{"compound": "a bilayer of α-In2Se3-type Al2Te3 (fourfold side up) on α-In2Se3-type Al2Te3 (fourfold side down) sliding from AbBcA BcAaB to AbBcA CaBbC stacking", "system": "sites lettered from the bottom, anions in capitals", "method": "optB86b-vdW", "remark": "not checked against measurements; sensitive to the choice of valence shells; a change to the β form may be easier than sliding", "sliding barrier (out of AbBcA BcAaB stacking) [meV per unit cell]": 30.77, "sliding barrier per area (out of AbBcA BcAaB stacking) [meV/Å²]": 2.124, "sliding barrier (out of AbBcA CaBbC stacking) [meV per unit cell]": 13.68}